When a 2D form of HfS₄Zr (uniaxial strain ε_xx = +2.4%, x ∥ shortest lattice vector) is calculated with MACE-MPA-0 (machine-learned potential), the lowest Γ-point phonon frequency excluding acoustic modes (imaginary reported as negative) is 49.55 cm⁻¹.
We ran MACE-MPA-0 (machine-learned potential) on HfTiN2 (P3m1) (remark: without LO-TO splitting) and found that its highest optical phonon frequency at Γ is 534 cm⁻¹.
We ran r²SCAN+SOC on NiAs-type BiNi and found that its near-Fermi-level density of states (DOS, window half-width ≈ 0.2 eV) is 0.664 states/eV per atom and its Fermi velocity averaged over the Fermi surface is 5.328 10⁵ m/s.
We ran WC on AgORb (#139) (-1.5% equibiaxial strain in (100)) and found that its computed E_g (direct) is 1.443 eV.
When rock-salt OZn is calculated with DFT (PBEsol) (remark: doubtful), the C11 is 259.4 GPa and the C12 is 154.2 GPa.
We ran MACE-MPA-0 (machine-learned potential) on C₃Mo₂Nb₂Ta₂ (#12) and found that its V/N is 13 Å³ per atom.
We ran DFT-LDA on CN₅TaW₅ (#156) (remark: doubtful: it includes the strain energy of another functional's geometry) and found that its ΔE_f is -0.3 eV/atom.
When Ba₃Bi₆Mn₄Sb₂ (#55) is calculated with DFT (PBE), the V/N is 32 Å³ per atom.
We ran EAM (force field) on CoPt2Ni3 (Cm) (remark: without LO-TO splitting) and found that its highest optical phonon frequency at Γ is 281 cm⁻¹.
Measurements on unstrained Ta (Im-3m) find a density of 16.69 g/cm³ (298 K). We ran r2SCAN meta-GGA on Ta (#229) (uniaxial strain ∥ [110]: +0.8%) and found that its ρ is 16.56 g/cc, its average distance from each atom to its closest neighbor is 2.858 Å, its min. Ta–1NN distance is 2.858 Å, its longest Ta–neighbour distance in the first coordination sphere is 2.877 Å and its mean lateral strain ε_lat is -0.269 %.
We ran r2SCAN meta-GGA on half-Heusler BiNiSc (-2.4% equibiaxial strain in (001)) and found that its V/N is 19 Å³ per atom.
We ran HSE06@PBE on cubic Rb₂S (at p = 6 GPa) and found that its computed E_g (direct) is 4.114 eV.
We ran r2SCAN meta-GGA on InGa2AlSb4 (Pmm2) (-1% uniaxial strain along [100]) and found that its strain-induced change in total energy is 0.756 meV/atom and its uniaxial stress (+ tensile, − compressive) is -0.808 GPa.
We ran DFT (PBE) on Mo₂Si₄TiZr (#25) (uniaxial strain ∥ [001]: +2%) and found that its V/N is 16 Å³ per atom.
When Ge₄NiPd₃ (#6) (at p = 5 GPa) is calculated with DFT (PBEsol), the computed energy band gap is 0.0 eV.
We ran WC on InN₄Sc₃ (#65) and found that its orientationally averaged effective hole mass (harmonic average) is 0.428 mₑ.